According to r2SCAN, LiIrSe2 (space group P63/mmc) has a magnetic moment of 0.00 μB per atom.

At the r2SCAN+rVV10 level, the (11-1) surface of LaCuS2 (space group P21/c) shows a valence band maximum below the vacuum level of 4.93 eV.

At the HSE06 level, rhombohedral PbBiReO$_{7}$ (space group R$\bar{3}$) shows a theoretical smallest valence-to-conduction band separation at the same k-point of 2.56 eV.

According to PBE, a B2Ir2Zn(103) slab (space group I4/mmm, No. 139) has a γ$_{surf}$ of 1.58 J/m2.

According to r2SCAN, rhombohedral KSb(PO$_{4}$)$_{2}$ (space group R$\bar{3}$) has a magnetic moment of 0.00 μB per atom.

At the VASP (PBEsol with hybrid band edges) level, SnS, doped with 10^20.15 cm⁻³ Na, grown at 490 °C with anion share 1 shows a log10 of the hole concentration in cm⁻³ of 20.15, an acceptor energy level of 0.00140 eV, a common logarithm of the compensating charge per cubic centimetre of 15.45 and a dopant chemical potential relative to saturation of -0.0239 eV.

According to r2SCAN, Rh4Ge5 (space group P-4c2) has a crystallographic density D$_{x}$ of 8.93 g cm⁻³, an energy above the convex hull of competing phases of 5 meV per atom, an energy of cohesion of 5.06 eV atom⁻¹ and a density of states at the Fermi level of 0.06 per eV per atom.

At the r2SCAN+rVV10 level, tetragonal Ti$_{4}$Bi$_{2}$H (space group I4/mmm) shows a magnetic moment of 0.00 μB per atom.